DFT results

[r2SCAN+rVV10] α-cristobalite SiO2(101) surface with 4.9 single silanol groups per nm², gain peak (mostly the O-H stretch of weakly hydrogen-bonded OH bonded to Si; the higher in wavenumber of 2 such) in the infrared difference spectrum (after less before, reacting groups only, field normal to the surface, 20 cm-1 line width) of the step O-H* + RuCpEt(CO)2 → O-Ru(C5H5)(CO)2* + C2H6, slab model with a cell area of 1.6 nm² (remark: such values missed their lab check in r2SCAN+rVV10; the product may have lower forms): harmonic frequency = 3824 cm⁻¹